Simulation summary

compound & space group & case & functional & remark & result \\
\hline
MnCoNi$_2$ & F$\bar{4}$3m & - & r²SCAN & doubtful: it includes the strain energy of another functional's geometry & ΔE$_f$ -0.05 eV/atom \\
Sr$_2$ZrNbO$_6$ & P4/mmm & using the Sr$_2$ZrMnO$_6$ cell parameters & PBE & - & avg. NN distance r$_{NN}$ 2.162 angstrom; mean distance between the niobium site and the 6 closest atoms 2.001 angstrom \\